[r²SCAN] monoclinic Bi2MnMgS4Cl2 [C2/m, No. 12] (remark: not the ground state): volume = 22.9 Å³ per atom
[HSE] orthorhombic CuZrGe [Pnma, No. 62], (001) surface plane, 7.3 Å thick: work function Φ = 3.33 eV